DFT results

TiN/Ru(10-11) interface with hcp Ru and a thin melt-quenched TiN layer, coverage 44 atoms/nm², average of 2 configurations, top two substrate layers 0.34 Å apart as cut, 105 Å² surface cell by PBEsol + Boltzmann transport (remark: the same calculation in r2SCAN missed its lab check; a learned potential made the layer; so thin a layer can crystallize, which makes the result depend on the cell) -> diffuse scattering fraction 1 - p (0 for specular scattering) 0.858, resistivity increase due to surface scattering times film thickness, per surface, for thick films, averaged over the direction of current flow 7.77 μΩ cm nm, one surface's contribution to (ρ − ρ0)d in a thick film with current along [1-210] 7.68 μΩ cm nm, one surface's contribution to (ρ − ρ0)d in a thick film with current along [10-1-2] 7.86 μΩ cm nm
amorphous InGaZnO4 of low density (4.75 g/cm³), O atom (bonded to 2 In and 1 Ga; 1.91 Å from the defect) at interstitial H (charge -1; as a hydroxyl; nearest metals Ga at 2.3 Å, Zn at 2.4 Å, In at 2.6 Å, Zn at 2.9 Å and In at 3.0 Å) by LAK on r2SCAN geometries (remark: such values missed their lab check; a learned potential made the glass; metals trap two of the electrons, and in HSE06 such forms are almost never as stable as charge +1) -> ¹⁷O C_Q 4.44 MHz
an isolated pair of neutral Cr and As atoms, lowest electronic state found, head-on collision, by centre-of-mass energy by scalar-relativistic LDA (remark: not checked against measurements) -> distance of closest approach r0 at E = 1 eV 1.670 Å, distance of closest approach r0 at E = 3 eV 1.602 Å, distance of closest approach r0 at E = 10 eV 1.455 Å, distance of closest approach r0 at E = 30 eV 1.256 Å, distance of closest approach r0 at E = 100 eV 1.003 Å, distance of closest approach r0 at E = 300 eV 0.772 Å
rutile GeO2 (P4_2/mnm, tetragonal), As-on-Ge substitution next to a missing Ge atom, charge -3, atom: O with 1 As at 1.71 Å and 1 Ge at 1.81 Å, 1.7 Å from the defect by r2SCAN meta-GGA -> ground-state q_Bader(O) -1.19 e, O Bader charge variation ΔQ with respect to the perfect lattice 0.10 e
isolated Ru adatom on Cu(100) whose top layer contains Ag at a fraction of 1/4 by RPBE (remark: the same calculation in r2SCAN+rVV10 missed its lab check on metal adatoms; the adatom is metastable, as it's lower once it enters or rearranges the surface; the added element's arrangement is assumed) -> adsorption energy relative to the free atom (negative = bound) -2.910 eV
In-Ga-O in the amorphous phase (In:Ga at. ratio 1:1), O atom (bonded to 1 In and 2 Ga; 2.92 Å from the defect) at interstitial H (charge -1; as a hydroxyl; nearest metals Ga at 2.4 Å, In at 2.6 Å, Ga at 2.9 Å, Ga at 3.0 Å and Ga at 3.1 Å) by r2SCAN meta-GGA (remark: not checked against measurements; a learned potential made the glass; metals trap two of the electrons, and in HSE06 such forms are almost never as stable as charge +1; includes a lasting rearrangement of the glass; without the cell's charged background, about 0.2 eV higher per unit of positive charge; with the core hole its sign may differ) -> initial-state O 1s binding energy relative to the average for oxygen in the defect-free film 0.15 eV, O 1s binding energy shift without final-state effects, relative to the same atom in the absence of the defect 0.05 eV
OH-terminated α-cristobalite SiO2(101) (single silanols, 4.9 nm⁻²), ordered monolayer of the aminosilane C10H17NSi (O-H* + R-SiMe2(NMe2) → O-SiMe2R* + HNMe2, R = phenyl), areal density 2.45 nm⁻², 2-molecule supercell by optB88-vdW on rev-vdW-DF2 geometries (remark: not checked against measurements) -> per-molecule reaction energy ΔEr (from the uncoated surface and gaseous reactant, ΔEr < 0 favorable) -1.27 eV
Ge(100)-(2×1), with one H on each dimer atom, etch step (*Ge)2(*GeH)GeH + CF3(g) → (*Ge)2(*GeH)Ge• + CHF3(g) (CF3• taking H), 1.28 nm² cell by HSE06-D3(BJ)//r2SCAN+rVV10 (remark: not checked against measurements) -> E(separated products) − E(separated reactants) -1.55 eV, relative energy of the adsorbed product state (separated reactants = 0) -1.73 eV, E_des of the gaseous product 0.18 eV
wz-GaN, film orientation (0001), biaxial strain ε = +3% by G0W0@r2SCAN on r2SCAN+rVV10 geometries (remark: the same calculation in HSE06 missed its lab check) -> calculated bandgap 3.1 eV
hydroxylated m-HfO2(001) with 7.6 bridging OH/nm², band of the Hf-Cl stretch of Cl bonded to two Hf (mixed with the skeletal bend at Hf bonded to Cl and six O; one mode per cell) at the reacting site after the step O-H* + HfCl4 → O-HfCl3* + HCl, simulation cell of 1.1 nm² by DFT (PBEsol) (remark: not checked against measurements; the product may have lower forms; less sure, as it couples to atoms that were held; rough, from few k-points) -> in-plane infrared intensity Ix + Iy per cell 140 km/mol
In-Zn-O in the amorphous phase (In:Zn at. ratio 1:2), O atom (bonded to 2 In and 1 Zn; to 2 In and 2 Zn without the defect; 2.30 Å from the defect) at an O vacancy (charge +2; the missing O was bonded to 4 In; nearest metals In at 2.4 Å, In at 2.4 Å, In at 2.5 Å, In at 2.7 Å and Zn at 3.0 Å) by r2SCAN meta-GGA (remark: not checked against measurements; a learned potential made the glass; the structure isn't a minimum in HSE06; without the cell's charged background, about 0.2 eV higher per unit of positive charge; with the core hole its sign may differ) -> initial-state O 1s binding energy relative to the average for oxygen in the defect-free film -0.05 eV, O 1s binding energy shift without final-state effects, relative to the same atom in the absence of the defect -0.17 eV
acac* + N2H4* → Hacac* + NH2NH* on Ni(111), Hacac: acetylacetone (enol), acac: acetylacetonate by rev-vdW-DF2 -> length of the breaking N-H bond in the transition state 1.51 Å, dTS(O-H), forming bond 1.10 Å, magnitude of the TS imaginary frequency with the slab atoms held fixed 136 cm^-1, total net Bader charge of the adsorbed species in the TS geometry -0.90 e, ΔZPE‡ (forward) -0.11 eV